| crystal | space group | system | functional | remark | result |
|---|---|---|---|---|---|
| Al3PN2 | Cmc21 | -3% uniaxial strain along [001] | DFT (PBE) | doubtful | hole mass (harmonic mean over directions) 1.052 m_e |
| Al2TaNbN4O2 | P1 | +1% biaxial strain in the (001) plane | DFT (PBE) | doubtful | hole mass (harmonic mean over directions) 2.342 m_e |
| BaSc₂ZrO₆ | R32 | - | r2SCAN meta-GGA | doubtful | hole mass (harmonic mean over directions) 1.032 m_e |
| ordered Mg₀.₆Zn₀.₄O | C2/m | under uniaxial strain of +3% in the [001] direction, other dimensions fixed | DFT (PBE) | doubtful | hole mass (harmonic mean over directions) 0.993 m_e |
| RbSrBr₂I | P4/mmm | - | PBE+D3(BJ) | doubtful | hole mass (harmonic mean over directions) 1.493 m_e |
| ordered Sn₀.₅Si₀.₅O₂ | F-43m | - | DFT (PBEsol) | doubtful | hole mass (harmonic mean over directions) 2.526 m_e |
| ordered K₀.₅Li₀.₅NbSe₂ | P-3m1 | - | DFT (PBE) | - | hole mass (harmonic mean over directions) 0.599 m_e |
| tin monoxide | Pmn2₁ | uniaxial strain ε = -1% along [001] | revPBE+D3(BJ) | doubtful: it relaxed to a cell whose proportions differ from the given one's by over 8% | hole mass (harmonic mean over directions) 1.013 m_e; energy relative to the unstrained cell 0.179 meV/atom; uniaxial stress, positive in tension -0.316 GPa |